{"compound": "ordered W0.25Mo0.75N", "space_group": "Fmm2, #42", "system": "C substitutional on N (CN) (next to 5 Mo and 1 W), site fraction 1/12", "method": "DFT (PBE)", "density of states within about 0.4 eV of the Fermi level [states/eV per atom]": 0.501}
{"compound": "Cd3TeSSe", "space_group": "Cm", "method": "DFT (PBE)", "longitudinal speed of sound in a polycrystal [km/s]": 3.451, "transverse speed of sound in a polycrystal [km/s]": 1.668, "elastic Debye temperature [K]": 178.8}